Within HSE, PbSnAu2Ag2O4 (C2) (+1% biaxial strain parallel to (001), zero out-of-plane strain) is found to have a computed band gap of 1.63 eV.
PbIn2Br2I2 (C2/m) (+2.4% (100) biaxial strain) was studied in HSE, where its computed band gap equals 2.00 eV.
AsGaO2S (P4mm) was studied in GGA-PBEsol, where its computed band gap equals 1.05 eV.
Within rev-vdW-DF2, In2Zn (Cmmm) (lattice fixed to that of MgIn2) is found to have a computed band gap of 0.00 eV.